At the HSE06 level, Tl2SiF6 in Fm-3m (on the lattice of Cs2SiF6) shows a theoretical electronic band gap of 6.5 eV. According to AM05, AlBN2 in R3m (at 1.5 gigapascals) has a theoretical electronic band gap of 2.8 eV. At the HSEsol level, La2PdSi3 in C2 shows a theoretical electronic band gap of 0.0 eV. According to HSE06, RhNi2Co3 in P4/mmm (remark: doubtful: it relaxed to a cell whose proportions differ from the given one's by over 8%) has a theoretical electronic band gap of 0.0 eV. According to HSE06, Na4Zn in I4/mmm has a theoretical electronic band gap of 0.0 eV. At the rSCAN level, HgPb2Cl4 in C2/m shows a theoretical electronic band gap of 2.4 eV. According to WC, V4C3 in C2/m has a theoretical electronic band gap of 0.0 eV. According to HSE06, YCoNi3Sn in P2/m has a theoretical electronic band gap of 0.0 eV.